Simulation summary

bare Ru(0001), reaction HfCl4 → HfCl3* + Cl* at a full inhibitor layer of 2,2,6,6-tetramethyl-3,5-heptanedione (enol) (bound by Hthd → C11H19O2* + ½ H2; 1.9 per nm²), 1.57 nm² cell
functional: optB88-vdW//r2SCAN+rVV10
remark: not checked against measurements; other bonds change too; the inhibitors move aside, over an unknown barrier
energy change of reaction from isolated reactants to adsorbed products: -3.13 eV

amorphous SiO2 with 4.1 OH/nm², reaction [C2H3O2]* + HfCp2Me2 → Me* + [C2H3O2]Hf(C5H5)2Me (HfCp2Me2 = bis(cyclopentadienyl)dimethylhafnium) at a full inhibitor layer of acetic acid (bound by AcOH + OH* → C2H3O2* + H2O; 3.4 per nm²), less one molecule per cell,, 1.45 nm² periodic slab model
functional: ωB97M-V//r2SCAN+rVV10
remark: not checked against measurements; one patch of a glass that a learned potential made; the slab has a lower form
energy change of reaction from isolated reactants to adsorbed products: -1.91 eV
energy of the separated products relative to the separated reactants: -0.80 eV

a-Si3N4 with 4.3 NH2/nm² and 4.3 NH/nm², reaction HCOOH → O2CH* + H* (by O-H scission, opening one of the surface's Si-N bonds), 1.16 nm² periodic slab model
functional: optB88-vdW//r2SCAN+rVV10
remark: not checked against measurements; its edge-sharing tetrahedra may be unusually reactive; one patch of a glass that a learned potential made; the slab has a lower form
energy change of reaction from isolated reactants to adsorbed products: -0.95 eV

bare W(110), reaction CH3SO3* → CH3* + SO2* + O* at a full inhibitor layer of methanesulfonic acid (bound by MeSO3H → CH3SO3* + ½ H2; 6.1 per nm²), 1.48 nm² cell
functional: RPBE//r2SCAN+rVV10
remark: r2SCAN+rVV10 missed its lab check on layers' densities and losses; other bonds change too; the products may lie far above their lowest places
heat of reaction at the DFT energy level (ΔE), to adsorbed products: 1.62 eV

surface reaction CH3C(O)NCH* + O* ⟶ CH3C(O)NC* + OH* on the Rh(111) slab
functional: optB88-vdW//rev-vdW-DF2
remark: not checked against measurements
ΔE_r (each adsorbed species calculated separately): -0.07 eV

CNH2* → CNH* + H* on Al/Ir-terminated IrAl(110)
functional: RPBE//rev-vdW-DF2
remark: not checked against measurements
ΔE_r (each adsorbed species calculated separately): -0.17 eV

reaction HCl* → Cl* + H* on Si-terminated C54-TiSi2(111) precovered with 10.3 Cl per nm², periodic surface cell of 1.36 square nanometres
functional: r2SCAN+rVV10//rev-vdW-DF2
remark: not checked against measurements; the surface itself rearranges; the layer rearranges into a lower form than its reference; an adsorbed state may be short-lived; the layer has a lower arrangement that the search missed; may include a further rebuilding of the surface
ΔE_r (each adsorbed species calculated separately): -0.87 eV

reaction Ni(iPr-amd)2* → Ni(CH3CH(CH3)NC(CH3)NC(CH3)CH3)(iPr-amd)* + H* on Al/Ni-terminated NiAl(110), iPr-amd: N,N'-diisopropylacetamidinate
functional: RPBE//rev-vdW-DF2
remark: this method puts whole depositions too far uphill
ΔE_r (each adsorbed species calculated separately): 0.10 eV

otherwise clean Si(001)-2×1, strained by −1.5% in its plane, reaction H* + H* → H2(g) (recombinative desorption) at the two atoms of one dimer (Si-H and Si-H), 2.29 nm² cell
functional: HSE06-D3(BJ)//r2SCAN+rVV10
remark: not checked against measurements
overall reaction energy, products separated: 2.01 eV
reaction energy to the adsorbed products, before desorption: 1.90 eV
energy cost of desorbing the gaseous product from the surface: 0.11 eV

CH3C(CH2)CH2* → CH3C(CH)CH2* + H* on Al/Rh-terminated RhAl(110)
functional: optB88-vdW//rev-vdW-DF2
remark: not checked against measurements
ΔE_r (each adsorbed species calculated separately): 0.42 eV

SiCl* → Cl* + Si* on Ni/Si-terminated NiSi(111)
functional: RPBE//rev-vdW-DF2
remark: not checked against measurements
ΔE_r (each adsorbed species calculated separately): -0.32 eV

reaction CH2CHC* → CHCHC* + H* on Si-terminated ZrSi2(021) (axes c < a < b)
functional: r2SCAN+rVV10//rev-vdW-DF2
remark: not checked against measurements
ΔE_r (each adsorbed species calculated separately): -0.59 eV

bare Mo(110), reaction HfCl4 → HfCl3* + Cl* at a full inhibitor layer of ethanol (bound by EtOH → C2H5O* + ½ H2; 5.9 per nm²), 1.54 nm² cell
functional: optB88-vdW//r2SCAN+rVV10
remark: not checked against measurements; includes a rearrangement of the surface; the inhibitors move aside, over an unknown barrier
energy change of reaction from isolated reactants to adsorbed products: -1.16 eV

H atom transfer from adsorbed CH3CH2CH2CH3 to the Si-terminated Mo3Si(110) surface, leaving CH3CH2CH2CH2*
functional: rev-vdW-DF2
remark: not checked against measurements
ΔE_r (each adsorbed species calculated separately): 0.12 eV

the reaction SiH2I* → SiHI* + H* on Mo/Si-terminated tetragonal MoSi2(110)
functional: optB88-vdW//rev-vdW-DF2
remark: not checked against measurements
ΔE_r (each adsorbed species calculated separately): 0.21 eV

the reaction AlH(N(CH3)3)* → Al(N(CH3)3)* + H* on Al-terminated θ-CuAl2(001)
functional: optB88-vdW//rev-vdW-DF2
remark: this method puts whole depositions too far uphill
ΔE_r (each adsorbed species calculated separately): 0.13 eV

the reaction Ni(EtCp)2* → Ni(cyclo[C(CHCH3)CHCHCHCH])(EtCp)* + H* on Ni(111)
functional: r2SCAN+rVV10//rev-vdW-DF2
remark: this method puts whole depositions too far uphill; its magnetic state may differ from rev-vdW-DF2's
ΔE_r (each adsorbed species calculated separately): -1.85 eV

the reaction SiClOC(CH3)(CHC(CH3)(O))* → acac* + SiCl* on Si-terminated MnP-type RhSi(011) (axes b < a < c), acac: acetylacetonate
functional: rev-vdW-DF2
remark: not checked against measurements
ΔE_r (each adsorbed species calculated separately): 0.93 eV

*SiCl2I2 → *SiCl2I + *I on t-WSi2(112) (tetragonal phase, Si-terminated)
functional: rev-vdW-DF2
remark: not checked against measurements; an adsorbate has partly split
ΔE_r (each adsorbed species calculated separately): -0.62 eV

elementary step TaCl5* + AlCl3* → AlCl4* + TaCl4* on Al-terminated Al3Ta(110)
functional: optB88-vdW//rev-vdW-DF2
remark: this method puts whole depositions too far uphill; the program warned about an electronic state
ΔE_r (each adsorbed species calculated separately): -0.75 eV

Co(NO)* → Co* + NO* on the Co(0001) surface
functional: rev-vdW-DF2
remark: this method puts whole depositions too far uphill; a ligand is bound by another atom than usual
ΔE_r (each adsorbed species calculated separately): -0.07 eV

the reaction (MeCp)* → cyclo[C(CH2)CHCHCHCH]* + H* on Ir(111)
functional: r2SCAN+rVV10//rev-vdW-DF2
remark: not checked against measurements
ΔE_r (each adsorbed species calculated separately): -0.62 eV

P-doped silica glass (PSG, atomic P/Si = 1/8, Si32P4O74 supercell), reaction P=O + NH3 → P(NH2)-OH of one molecule with one P=O bond, for one 1.46 Å bond taken as typical, with the attacked P fourfold coordinated by O at 1.46, 1.55, 1.57 and 1.58 Å and the doubly bonded O 1-fold coordinated by P
functional: rev-vdW-DF2 on r2SCAN+rVV10 geometries
remark: the same calculation in r2SCAN+rVV10 missed its lab check on reaction energies; the glass is a bond-switching model
ΔE_r with respect to the isolated gas molecule and the empty glass host (exothermic if < 0): 0.69 eV

amorphous MoO3 with 4.1 OH per nm² (a model of molybdenum's native oxide), reaction Ru(dmbd)(CO)3 → Ru(dmbd)(CO)2* + CO (Ru(dmbd)(CO)3 = tricarbonyl(2,3-dimethylbutadiene)ruthenium), 1.46 nm² cell
functional: rev-vdW-DF2//r2SCAN+rVV10
remark: not checked against measurements; one patch of a glass that a learned potential made
energy change of reaction from isolated reactants to adsorbed products: 0.03 eV
energy of the separated products relative to the separated reactants: 0.21 eV
reaction energy for desorption of the gaseous product: 0.18 eV

HfO2 (amorphous), reaction Hf-O + HCl → Hf-Cl + H-O of one molecule with one Hf-O bond, attack at Hf 7-fold coordinated by O, leaving O 2-fold coordinated by Hf with a 113° bond angle, one 1.92 Å bond chosen for low TS and product energies
functional: r2SCAN on r2SCAN+rVV10 geometries
remark: the same calculation in r2SCAN+rVV10 missed its lab check on reaction energies; a learned potential made the glass; other bonds change too; the search is unsure in glasses with a metal; the molecule falls apart with no barrier; the attacked bond doesn't fully break
ΔE_r with respect to the isolated gas molecule and the empty glass host (exothermic if < 0): -0.25 eV

surface reaction SiI2CH3* → CH3* + SiI2* on the Si termination of TiSi(210) indexed with b < c < a
functional: RPBE//rev-vdW-DF2
remark: not checked against measurements; a bond is so stretched that an adsorbate may be little more than its pieces
ΔE_r (each adsorbed species calculated separately): 0.85 eV

ring opening of adsorbed cyclo[CH(O)CHCHCHCH] to CHCHCHCHCHO* on Cu(111)
functional: r2SCAN+rVV10//rev-vdW-DF2
remark: not checked against measurements
ΔE_r (each adsorbed species calculated separately): 0.06 eV

reaction Si3H8(a) → SiH3SiHSiH3(a) + H(a) on IrSi(011), Si termination, b < a < c axis convention
functional: RPBE//rev-vdW-DF2
remark: not checked against measurements; an adsorbate has partly split
ΔE_r (each adsorbed species calculated separately): -1.89 eV

COOH* dissociation to CO2* and H* on the Mo/N termination of β-Mo2N(001)
functional: optB88-vdW//rev-vdW-DF2
remark: not checked against measurements
ΔE_r (each adsorbed species calculated separately): -0.75 eV

Ge(100)-2×1:H, with a single H on every dimer atom, reaction BuSH → SBu* + H* (by S-H scission; BuSH = butanethiol), 1.28 nm² periodic slab model
functional: r2SCAN+rVV10
remark: not checked against measurements
energy change of reaction from isolated reactants to adsorbed products: -0.46 eV

surface reaction Ta(CH3)3Cl2(ads) + H(ads) → Ta(CH3)2Cl2(ads) + CH4(ads) on N-terminated ε-TaN(10-11)
functional: optB88-vdW//rev-vdW-DF2
remark: this method puts whole depositions too far uphill
ΔE_r (each adsorbed species calculated separately): -0.22 eV

reaction Ti(N(CH3)2)2(C2H4)Cl* → Ti(N(CH3)2)2Cl* + C2H4* on Al-terminated Al3Ti(110)
functional: r2SCAN+rVV10//rev-vdW-DF2
remark: this method puts whole depositions too far uphill
ΔE_r (each adsorbed species calculated separately): -0.06 eV